Crystal, Space group, Case, Theory, Remark, Result
4H-SiC, P63mc, "Al on C's site, 4H polytype, hexagonal (h) C site, charge -1, no free-carrier scattering, averaged over directions", PBEsol (partly with r2SCAN force constants) + T-matrix and Boltzmann transport, "the same calculation in r2SCAN missed its lab check on dopants that give free carriers; the defect's scattering is probably a little low; from a small supercell, whose images affect the defect strongly", lattice heat conductivity for 1 × 10¹⁷ defects per cubic centimetre at 300 K 423 W m-1 K-1; phononic thermal conductivity at 300 K with 1 × 10¹⁸ defects per cubic centimeter 408 W m-1 K-1; phonon thermal conductivity at 300 K and a defect density of 1 × 10¹⁹ cm⁻³ 330 W m-1 K-1; 300 K lattice thermal conductivity at a defect density of 1E20 cm-3 184 W m-1 K-1
ZnInGaO4, "R3m, rhombohedral", "As-for-Zn substitution, ordered model, charge +1, no free-carrier scattering, 1e20 defects/cm³, averaged over directions", r2SCAN + T-matrix and Boltzmann transport, "this method missed its lab check on dopants that give free carriers; the defect's scattering is probably a little low; the real, disordered material conducts heat much less well", κ_lat at 300 K with boundary scattering (L = 20 nm) 4.66 W m-1 K-1; κ_lat at 300 K with boundary scattering (L = 100 nm) 7.33 W m-1 K-1; κ_lat at 300 K with boundary scattering (L = 1000 nm) 11.7 W m-1 K-1